{"compound": "La₂ScAlO₆", "space_group": "No. 6", "method": "DFT-PBEsol", "density ρ [g/cm^3]": 4.983, "⟨dNN⟩ [Å]": 1.993, "a [Å]": 5.867, "unit-cell edge length b [Å]": 3.939, "lattice parameter c [Å]": 6.778, "lattice angle β of the conventional cell [deg]": 108.5}
{"compound": "Mg₂Al₅", "space_group": "No. 12", "method": "DFT (LDA)", "density ρ [g/cm^3]": 2.500, "⟨dNN⟩ [Å]": 2.821, "a [Å]": 9.577, "unit-cell edge length b [Å]": 2.964, "lattice parameter c [Å]": 8.626, "lattice angle β of the conventional cell [deg]": 95.37}
{"compound": "ordered CdS₀.₅Se₀.₅", "space_group": "No. 8", "system": "Cm order with 56% unlike pairs", "method": "DFT-r2SCAN", "density ρ [g/cm^3]": 5.137, "⟨dNN⟩ [Å]": 2.575, "a [Å]": 15.70, "unit-cell edge length b [Å]": 4.255, "lattice parameter c [Å]": 10.11, "lattice angle β of the conventional cell [deg]": 105.3}
{"compound": "Mn15Co", "space_group": "Pm-3m", "method": "DFT-PBEsol", "density ρ [g/cm^3]": 8.485, "⟨dNN⟩ [Å]": 2.412, "a [Å]": 5.570, "average distance from the Mn site to its 8 nearest neighbors [Å]": 2.412}
{"compound": "ScGaAl₂O₆", "space_group": "No. 146", "method": "DFT-PBE", "density ρ [g/cm^3]": 4.452, "⟨dNN⟩ [Å]": 1.928, "a [Å]": 5.032, "lattice parameter c [Å]": 13.50, "average distance from the Sc site to its 6 nearest neighbors [Å]": 2.120}
{"compound": "InAl₂AsSb₂", "space_group": "No. 156", "method": "DFT-PBE", "density ρ [g/cm^3]": 4.534, "⟨dNN⟩ [Å]": 2.656, "a [Å]": 4.373, "lattice parameter c [Å]": 10.78, "average distance from the In site to its 4 nearest neighbors [Å]": 2.745}
{"compound": "ZrSSe", "space_group": "No. 186", "method": "PBE+D3(BJ)", "density ρ [g/cm^3]": 4.878, "⟨dNN⟩ [Å]": 2.614, "a [Å]": 3.604, "average distance from the Zr site to its 6 nearest neighbors [Å]": 2.640}
{"compound": "InTe (indium monotelluride)", "space_group": "No. 194", "system": "at 1.5 GPa", "method": "PBE+D3(BJ)", "density ρ [g/cm^3]": 5.997, "⟨dNN⟩ [Å]": 2.797, "minimum distance from In to any other atom [Å]": 2.758, "experiment": "InTe (I4/mcm) at ambient pressure: density 6.29 g/cm³ (298 K)"}
{"compound": "ordered Sr₀.₅Ca₀.₅O", "space_group": "No. 123", "method": "DFT-r2SCAN", "density ρ [g/cm^3]": 4.253, "⟨dNN⟩ [Å]": 2.497, "a [Å]": 3.534, "lattice parameter c [Å]": 4.993, "average distance from the O site to its 6 nearest neighbors [Å]": 2.498}
{"compound": "PbMgS₂", "space_group": "No. 160", "method": "DFT (LDA)", "density ρ [g/cm^3]": 4.561, "⟨dNN⟩ [Å]": 2.513, "a [Å]": 4.028, "lattice parameter c [Å]": 22.98, "average distance from the Mg site to its 4 nearest neighbors [Å]": 2.439}
{"compound": "PbGe3", "space_group": "Cm", "method": "DFT-PBEsol", "density ρ [g/cm^3]": 6.583, "⟨dNN⟩ [Å]": 2.536, "a [Å]": 13.98, "unit-cell edge length b [Å]": 4.156, "lattice parameter c [Å]": 12.22, "lattice angle β of the conventional cell [deg]": 115.0}
{"compound": "Hf₂Ru₂VN₅", "space_group": "No. 139", "method": "DFT-PBEsol", "density ρ [g/cm^3]": 11.10, "⟨dNN⟩ [Å]": 2.089, "a [Å]": 3.072, "lattice parameter c [Å]": 21.56, "average distance from the Ru site to its 6 nearest neighbors [Å]": 2.177}
{"compound": "GaBAs₂", "space_group": "No. 115", "method": "DFT-PBEsol", "density ρ [g/cm^3]": 5.363, "⟨dNN⟩ [Å]": 2.210, "a [Å]": 3.649, "lattice parameter c [Å]": 5.358, "average distance from the B site to its 4 nearest neighbors [Å]": 2.151}
{"compound": "KTiS₂", "space_group": "No. 166", "method": "DFT-PBE", "density ρ [g/cm^3]": 2.964, "⟨dNN⟩ [Å]": 2.666, "a [Å]": 3.660, "lattice parameter c [Å]": 21.89, "average distance from the K site to its 6 nearest neighbors [Å]": 3.106}
{"compound": "MnZnTe₂", "space_group": "No. 164", "method": "DFT-PBEsol", "remark": "not the ground state", "density ρ [g/cm^3]": 6.903, "⟨dNN⟩ [Å]": 2.819, "a [Å]": 4.024, "lattice parameter c [Å]": 6.440, "average distance from the Te site to its 6 nearest neighbors [Å]": 2.827}
{"compound": "Si₄Ge₂CSn", "space_group": "No. 156", "system": "P3m1 order with 27% unlike pairs", "method": "DFT-PBEsol", "density ρ [g/cm^3]": 4.101, "⟨dNN⟩ [Å]": 2.266, "a [Å]": 3.787, "lattice parameter c [Å]": 25.32}